Calculated properties

Within r²SCAN, a pair of Eu_Zr and Zr_Eu antisite defects in Eu5Zr3S12 (#189) (charge: 0) is found to have an antisite pair formation energy (nearby sites) of 1.44 eV.
Within r²SCAN, Gd and Y on each other's sites in Gd3YO6 (R-3) (charge: 0) is found to have an antisite pair formation energy (nearby sites) of 0.13 eV.
A pair of Ni_Zr and Zr_Ni antisite defects in Ni3Sn-type ZrNi3 (charge: 0) was studied in r²SCAN, where its antisite pair formation energy (nearby sites) equals 3.64 eV.
Within r²SCAN+U, Cr and La on each other's sites in LaCrO4 (P21/c) (charge: 0) (remark: ends as another defect, in which an exchanged atom lies far from the site that it was given) is found to have an antisite pair formation energy (nearby sites) of 3.79 eV.
A pair of Cu_In and In_Cu antisite defects in delafossite CuInO2 (charge: 0) was studied in r²SCAN (remark: ends as another defect, in which an exchanged atom lies far from the site that it was given), where its antisite pair formation energy (nearby sites) equals 2.40 eV.
The Bi–Ir exchange defect in monoclinic Bi2IrO6 (Pc, no. 7) (charge: 0) was studied in r²SCAN, where its antisite pair formation energy (nearby sites) equals 1.59 eV.
A pair of Cu_In and In_Cu antisite defects in CuInSeS (#24) (charge: 0) was studied in r²SCAN, where its antisite pair formation energy (nearby sites) equals 0.87 eV.
A pair of In_O and O_In antisite defects in cubic In2O3 (charge: 0) was studied in r²SCAN (remark: ends as another defect, in which an exchanged atom lies far from the site that it was given), where its antisite pair formation energy (nearby sites) equals 12.44 eV.